Computed values

tetragonal InCs2H5 [P4/mmm, No. 123], +2% uniaxial strain along [110] / DSH / calculated band-gap energy 3.7 eV
trigonal Pb4Ni3Pt2 [P3m1, No. 156], -1.5% biaxial strain in the (0001) plane / DFT (PBEsol) / calculated band-gap energy 0.0 eV
monoclinic InAl5Pt4 [Cm, No. 8] / hybrid DFT (HSE06) / calculated band-gap energy 0.0 eV
Li2TlGaSe4 [Aem2] / CAM-B3LYP / calculated band-gap energy 4.2 eV
tetragonal lead zirconate [P4mm, No. 99], on the lattice of PbSnO3 / optB86b-vdW / calculated band-gap energy 2.3 eV
tetragonal Pt2SrSiGe [I4mm, No. 107] / hybrid DFT (HSE06) / calculated band-gap energy 0.0 eV
trigonal AlGa2As2P [P3m1, No. 156] / DFT-LDA / calculated band-gap energy 0.6 eV
monoclinic MgSr3Ba4Si4 [Pm, No. 6] / GW (G0W0@r²SCAN) / calculated band-gap energy 0.5 eV
γ-manganese dioxide [C2/m, No. 12] / HISS (remark: not the ground state) / calculated band-gap energy 3.1 eV [experimental value: MnO2 (phase not stated): band gap = 0.25 eV]
wurtzite-derived beryllium silicon nitride, -0.75% biaxial strain in the (001) plane / TASK / calculated band-gap energy 6.5 eV
rhombohedral Pb2ScLiO6 [R3, No. 146] / GW (G0W0@PBEsol) / calculated band-gap energy 1.9 eV
tetragonal SnBa2GeO6 [P4/mmm, No. 123], +2.4% biaxial strain in the (001) plane, other dimensions held / DFT (PBEsol) / calculated band-gap energy 0.0 eV